Computed values

bare GaN(10-10), surface N atom (bonded to 3 Ga, and to Mg of the adsorbate; level with the adsorbate-free surface's top heavy atom) beside intact adsorbed MgCp2, coverage 1.01 per nm² by r2SCAN+rVV10 (remark: partly dissociated, with a bond stretched by over 18%) => shortest N–Ga bond length 1.90 Å, N-Ga bond length (max) 1.93 Å, bond length between surface N and adsorbate Mg 2.09 Å